Au substituting for Pd (12-fold site) in Pd7SnP2 [Fmmm] (1 in 21) was studied in PBEsol, where its density of electronic states g(E) within roughly 0.4 eV on either side of the Fermi level equals 0.445 states/eV per atom.
A Sb dopant on an Ir site (Sb_Ir) in RhIr2Te6 [C2/m, no. 12] (substitution level 1/12) was studied in r2SCAN+SOC (remark: doubtful: it includes the strain energy of another functional's geometry), where its ΔE_sub equals 1.9 eV.